{"formula": "otherwise H-covered 2×1 Si(001) under an in-plane strain of +3.0%", "case": "reaction Cl* + H* → HCl(g) (recombinative desorption) at neighbouring atoms of two dimers in one row (Si-Cl and Si-H), periodic surface cell, 2.51 nm²", "xc": "rev-vdW-DF2//r2SCAN+rVV10", "remark": "r2SCAN+rVV10 missed its lab check on barriers", "activation barrier [eV]": 2.73, "reverse barrier (from the adsorbed products) [eV]": -0.12, "overall barrier (largest rise from any state to a later one, desorption included) [eV]": 3.05}
{"formula": "amorphous Si3N4", "case": "reaction Si-N + H2S → Si-SH + H-N of one molecule with one Si-N bond, at the bond with the lowest transition state found", "xc": "r2SCAN on r2SCAN+rVV10 geometries", "remark": "barely checked against measurements; a learned potential made the glass; probably about 0.2 eV too low, to judge by coupled cluster on molecules; the molecule may have easier ways to react; the molecule is no longer intact at the start", "activation barrier (from the molecule's lowest state beside the bond) [eV]": 0.41}
{"formula": "hydroxylated α-cristobalite SiO2(101) surface with a single-silanol density of 4.9 OH/nm²", "case": "etch step (*CH2)2(*O)SiF + HF(g) + H2O(g) → (*CH2)(*O)SiF2 + *CH3 + H2O(g) (HF breaking the Si-C back bond, with H2O as the proton's relay; CH2 in place of two of the site's O neighbours), 1.63 nm^2 surface supercell", "xc": "ωB97M-V//r2SCAN+rVV10", "remark": "r2SCAN+rVV10 missed its lab check on barriers", "activation barrier (from the adsorbed state) [eV]": 2.27, "transition-state energy (relative to the separated reactants) [eV]": 1.05, "reverse barrier (from the adsorbed products) [eV]": 2.51}
{"formula": "hexagonal wurtzite ZnO(0001) surface hydroxylated with 5.6 bridge-bonded OH per nm²", "case": "reaction O-H* + ZnMe2 → O-ZnMe* + CH4 (first ligand exchange), periodic surface cell, 1.08 nm²", "xc": "rev-vdW-DF2//r2SCAN+rVV10", "remark": "r2SCAN+rVV10 missed its lab check on barriers; a higher saddle may lie on the way; the polar slab has an unscreened field; the saddle covers only a later part of the step", "activation barrier (from the start of the path) [eV]": 0.47, "transition-state energy (relative to the separated reactants) [eV]": -0.43, "reverse barrier (from the adsorbed products) [eV]": 0.93}
{"formula": "clean Si(001)-2×1, strained by −3.0% in its plane, with its top layer of P", "case": "reaction 2 P (top layer) → P2(g) + a dimer vacancy (desorption of a group V dimer) at the two atoms of one dimer (bare P and bare P), periodic surface cell, 2.22 nm²", "xc": "rev-vdW-DF2//r2SCAN+rVV10", "remark": "not checked against measurements; for the first to leave a perfect terrace; no saddle was found", "activation barrier [eV]": 6.01}
{"formula": "amorphous MoO3 with 4.1 OH per nm² (a model of molybdenum's native oxide)", "case": "reaction OH* + H2 → H* + H2O, 1.46 nm² cell", "xc": "ωB97M-V//r2SCAN+rVV10", "remark": "r2SCAN+rVV10 missed its lab check on barriers; a higher saddle may lie on the way; a lower path may exist; one patch of a glass that a learned potential made", "activation barrier (from the adsorbed state) [eV]": 1.55, "transition-state energy (relative to the separated reactants) [eV]": 1.43}
{"formula": "organosilicate glass (SiCOH) with CH2 as a quarter of its bridges (modelled as Si32C16O48H32)", "case": "reaction Si-C + HF → Si-F + H-C of one molecule with one Si-C bond, at the bond with the lowest transition state found", "xc": "r2SCAN on r2SCAN+rVV10 geometries", "remark": "barely checked against measurements; the glass is a bond-switching model; probably about 0.2 eV too low, to judge by coupled cluster on molecules", "activation barrier (from the molecule's lowest state beside the bond) [eV]": 1.60}
{"formula": "hydroxylated monoclinic HfO2(001) with 7.6 bridging OH/nm²", "case": "reaction O-H* + O-Hf(NMe2)3* → (O)2Hf(NMe2)2* + HNMe2 (later ligand exchange; following O-H* + Hf(NMe2)4 → O-Hf(NMe2)3* + HNMe2; the grafted Hf is bonded to two O and one OH of the surface), periodic surface cell, 1.06 nm²", "xc": "ωB97M-V//r2SCAN+rVV10", "remark": "r2SCAN+rVV10 missed its lab check on barriers", "activation barrier [eV]": 0.59, "reverse barrier (from the adsorbed products) [eV]": 1.29, "overall barrier (largest rise from any state to a later one, desorption included) [eV]": 1.41}
{"formula": "hydroxylated α-Al2O3(0001), with 15.3 bridging OH per nm²", "case": "reaction O-H* + O-Mg(C5H5)* → (O)2Mg* + CpH (later ligand exchange; following O-H* + MgCp2 → O-Mg(C5H5)* + CpH; the grafted Mg is bonded to one O and two OH of the surface), 1.37 nm² cell", "xc": "r2SCAN+rVV10", "remark": "this method missed its lab check on barriers", "activation barrier [eV]": 0.87, "reverse barrier (from the adsorbed products) [eV]": 0.08, "overall barrier (largest rise from any state to a later one, desorption included) [eV]": 1.69}
{"formula": "AlN(0001) with three NH2 and one NH3 per four surface Al atoms", "case": "reaction N-H* + Hf(OiPr)4 → N-Hf(OiPr)3* + iPrOH (Hf(OiPr)4 = tetraisopropoxohafnium), simulation cell cross-section 1.00 nm²", "xc": "rev-vdW-DF2//r2SCAN+rVV10", "remark": "r2SCAN+rVV10 missed its lab check on barriers; a lower path may exist; crowded by its periodic images; the polar slab has an unscreened field", "activation barrier (from the adsorbed state) [eV]": 1.00, "transition-state energy (relative to the separated reactants) [eV]": -0.13}
{"formula": "amorphous InGaZnO4 with an areal OH density of 6.9 groups/nm²", "case": "reaction O-H* + TiCl4 → O-TiCl3* + HCl (first ligand exchange), periodic surface cell, 1.16 nm²", "xc": "ωB97M-V//r2SCAN+rVV10", "remark": "r2SCAN+rVV10 missed its lab check on barriers; a barrierless path may exist; one patch of a glass that a learned potential made; other bonds change too", "activation barrier (from the start of the path) [eV]": 1.33, "transition-state energy (relative to the separated reactants) [eV]": -1.19, "reverse barrier (from the adsorbed products) [eV]": 0.36, "overall barrier (largest rise from any state to a later one, desorption included) [eV]": 1.33}
{"formula": "slab of Si0.5Ge0.5(100) with OH and H bonded to the Si and Ge atoms of each dimer, respectively, on alternating sides of the row", "case": "etch step (*Ge)(*GeH)(*Si)Si(OH) + H2O(g) + H2O(g) → (*Ge)(*GeH)Si(OH)2 + *SiH + H2O(g) (H2O breaking the Si-Si back bond, with a second H2O as the proton's relay), Si site with initial bond lengths Si–O 1.66 Å, Si–Si 2.36 Å, Si–Ge 2.40 and 2.47 Å, cleavage of the 2.36 Å bond, 1.22 nm² surface cell", "xc": "HSE06-D3(BJ)//r2SCAN+rVV10", "remark": "r2SCAN+rVV10 missed its lab check on barriers; one random arrangement of the alloy", "activation barrier (from the adsorbed state) [eV]": 1.85, "transition-state energy (relative to the separated reactants) [eV]": 0.57, "reverse barrier (from the adsorbed products) [eV]": 1.46}
{"formula": "RuAl(110) bearing 9.0 F per nm² on the terrace", "case": "etch step *AlF + *F → AlF2(g) (the Al is an adatom, and takes F from the terrace), 1.00 nm^2 surface supercell", "xc": "r2SCAN+rVV10", "remark": "not checked against measurements; r2SCAN+rVV10's magnetism here may be an artefact", "activation barrier (from the start of the path) [eV]": 0.09, "reverse barrier (from the adsorbed products) [eV]": 0.37}
{"formula": "Rh(111) at a terrace loading of 1.0 F/nm²", "case": "etch step *RhF + *F → RhF2(g) (the Rh is an adatom, and takes F from the terrace), 0.99 nm^2 surface supercell", "xc": "rev-vdW-DF2//r2SCAN+rVV10", "remark": "not checked against measurements; a higher saddle may lie on the way; its electronic state is in doubt; r2SCAN+rVV10's magnetism here may be an artefact", "activation barrier [eV]": 0.14, "reverse barrier (from the adsorbed products) [eV]": 0.38}
{"formula": "pristine (100) surface of TiN", "case": "reaction TiI4 → TiI3* + I*, simulation cell cross-section 1.16 nm²", "xc": "optB88-vdW//r2SCAN+rVV10", "remark": "r2SCAN+rVV10 missed its lab check on barriers", "activation barrier (from the adsorbed state) [eV]": 0.71, "transition-state energy (relative to the separated reactants) [eV]": -3.30}
{"formula": "F-covered monoclinic ZrO2(-111), 18.0 F atoms/nm²", "case": "ligand transfer F* + AlCl(CH3)2 → Cl* + AlF(CH3)2, which hands Cl to a top Zr atom (originally bonded to 5 F and 3 O), 1.33 nm^2 surface supercell", "xc": "ωB97M-V//r2SCAN+rVV10", "remark": "r2SCAN+rVV10 missed its lab check on barriers; a higher saddle may lie on the way; the barrier may be largely the molecule's release from another site; the starting site has a lower form; the surface is metastable, as it has a lower form", "activation barrier (from the adsorbed state) [eV]": 0.75, "transition-state energy (relative to the separated reactants) [eV]": -0.74, "reverse barrier (from the adsorbed products) [eV]": 0.72}